Calculated properties

Formula; Symmetry; System; Functional; Remark; Result
CoMo4Ti5; P4/mmm; -; PBEsol; -; "DOS near E_F (about ±0.2 eV) 1.311 states/eV per atom; spin polarisation near the Fermi level -1.72 %; maximum site-projected spin moment 0.517 Bohr magnetons"
Cr3Pd; Pm-3n; on the lattice of V3Pd; r2SCAN+SOC; doubtful; DOS near E_F (about ±0.2 eV) 0.717 states/eV per atom
CuTiSc2; P4/mmm; ε = -1.5% along [001], all other strain components zero; r2SCAN; -; "DOS near E_F (about ±0.2 eV) 1.129 states/eV per atom; Fermi-surface average of v_F 2.449 10⁵ m/s; elastic strain energy 1.703 meV atom⁻¹; axial stress under uniaxial loading (tensile positive) -1.651 GPa"
ZnSnHfN; Cmcm; -; PBEsol; -; DOS near E_F (about ±0.2 eV) 0.280 states/eV per atom
GaNiRu2Hf4; R-3m; -; r2SCAN; -; DOS near E_F (about ±0.2 eV) 0.649 states/eV per atom
CrTe2F; R-3m; -; WC; -; "DOS near E_F (about ±0.2 eV) 0.555 states/eV per atom; Fermi-surface average of v_F 3.470 10⁵ m/s; spin polarisation near the Fermi level 31.43 %; maximum site-projected spin moment 2.566 Bohr magnetons"
Pb3GeO; Pm-3m; cell parameters taken from Pb3SiO; HSE06; -; DOS near E_F (about ±0.2 eV) 0.173 states/eV per atom
Sn2NiAg4Au; Amm2; cell parameters taken from AuCu4NiSn2; PBEsol; -; DOS near E_F (about ±0.2 eV) 0.345 states/eV per atom
PbNi5Si; P4/mmm; -; r2SCAN+rVV10; -; DOS near E_F (about ±0.2 eV) 0.238 states/eV per atom
Al2AgS4; P-42m; biaxially strained by +1% in the (001) plane; BLYP; -; "DOS near E_F (about ±0.2 eV) 0.747 states/eV per atom; elastic strain energy 1.077 meV atom⁻¹; average in-plane stress (σ_xx + σ_yy)/2 (tensile > 0) 0.730 GPa"
Cu3SbS4; P-43m; -3% (110) biaxial strain, out-of-plane dimension fixed; SOGGA; -; DOS near E_F (about ±0.2 eV) 0.261 states/eV per atom
MgLa2; I4/mmm; at 6 GPa; HSE03; -; "DOS near E_F (about ±0.2 eV) 0.849 states/eV per atom; Fermi-surface average of v_F 4.915 10⁵ m/s"
In2SnSe2Te2; Imm2; -; GAM; -; DOS near E_F (about ±0.2 eV) 0.355 states/eV per atom
Ca2Ir3As4; P4mm; -; PBEsol; -; DOS near E_F (about ±0.2 eV) 0.391 states/eV per atom
InAuSe2; R-3m; -; PBEsol+D3(BJ); -; "DOS near E_F (about ±0.2 eV) 0.505 states/eV per atom; Fermi-surface average of v_F 6.426 10⁵ m/s"
Sc4Pt3Zn; P4/mmm; +1.6% biaxial strain in the (001) plane; r2SCAN; -; "DOS near E_F (about ±0.2 eV) 0.482 states/eV per atom; average in-plane stress (σ_xx + σ_yy)/2 (tensile > 0) 2.945 GPa"
TaNb7; Immm; -; HSE06; -; DOS near E_F (about ±0.2 eV) 1.216 states/eV per atom
AlCu2Ti; P63/mmc; biaxially strained by -0.75% in the (0001) plane; r2SCAN; -; "DOS near E_F (about ±0.2 eV) 0.409 states/eV per atom; elastic strain energy 1.856 meV atom⁻¹; average in-plane stress (σ_xx + σ_yy)/2 (tensile > 0) -2.451 GPa"
MoBaF6; R-3; under +2.25% shear between [11-20] and [0001]; PBEsol; doubtful: the average over energy may be far from the value at the Fermi level itself, and can even change the other way; DOS near E_F (about ±0.2 eV) 0.985 states/eV per atom
Ti3Se4; C2/m; -0.75% [001] uniaxial strain; PBEsol; -; "DOS near E_F (about ±0.2 eV) 0.832 states/eV per atom; spin polarisation near the Fermi level 18.01 %; maximum site-projected spin moment 0.308 Bohr magnetons; elastic strain energy 0.157 meV atom⁻¹; axial stress under uniaxial loading (tensile positive) -0.376 GPa"
Ge6SiC; P3m1; -3.6% biaxial strain in the (0001) plane; r2SCAN; -; "DOS near E_F (about ±0.2 eV) 0.086 states/eV per atom; elastic strain energy 34.99 meV atom⁻¹; average in-plane stress (σ_xx + σ_yy)/2 (tensile > 0) -8.134 GPa"
GaSe; Fm-3m; -; rev-vdW-DF2; -; "DOS near E_F (about ±0.2 eV) 0.438 states/eV per atom; Fermi-surface average of v_F 9.337 10⁵ m/s"
CuSiS2Se; C2/m; biaxially strained by +1.2% in the (001) plane; EV93; -; DOS near E_F (about ±0.2 eV) 0.651 states/eV per atom
Ni2Ru3Mo; Amm2; -; HISS; doubtful: the k-mesh, or the interpolation on it, may be too coarse; DOS near E_F (about ±0.2 eV) 0.655 states/eV per atom
Sc3CoAg2; P4/mmm; -; PBEsol+SOC; -; "DOS near E_F (about ±0.2 eV) 0.829 states/eV per atom; maximum site-projected spin moment 0.650 Bohr magnetons; magnitude of the largest atomic orbital magnetic moment 0.038 Bohr magnetons"
Ni2Co3AgTa2; Cmmm; -; r2SCAN; -; "DOS near E_F (about ±0.2 eV) 0.309 states/eV per atom; modulus of rigidity (Hill average) 111.2 GPa; Hill-averaged Young's modulus 286.9 GPa; Poisson's ratio (Hill) 0.290; v_L (polycrystal) 5.474 km/s; S-wave velocity of the polycrystalline material 2.978 km/s"
Al5AgNi4; P4/mmm; -; LDA (VWN); doubtful; DOS near E_F (about ±0.2 eV) 0.368 states/eV per atom
Mg4CuGa; I422; -; PBEsol; -; DOS near E_F (about ±0.2 eV) 0.378 states/eV per atom
Ga2Cu4VSc; P4/mmm; -; LDA (VWN); not the ground state; "DOS near E_F (about ±0.2 eV) 0.568 states/eV per atom; spin polarisation near the Fermi level 15.17 %; maximum site-projected spin moment 1.688 Bohr magnetons"
Hf2VNi3; R-3m; -; WC; -; DOS near E_F (about ±0.2 eV) 1.169 states/eV per atom
Ta3BC3; Imm2; -; PBEsol; -; DOS near E_F (about ±0.2 eV) 0.333 states/eV per atom
Al3CuNiPdZr3; P-6; biaxially strained by +1.5% in the (11-20) plane; PBEsol; -; "DOS near E_F (about ±0.2 eV) 0.629 states/eV per atom; elastic strain energy 4.984 meV atom⁻¹; average in-plane stress (σ_xx + σ_yy)/2 (tensile > 0) 3.050 GPa"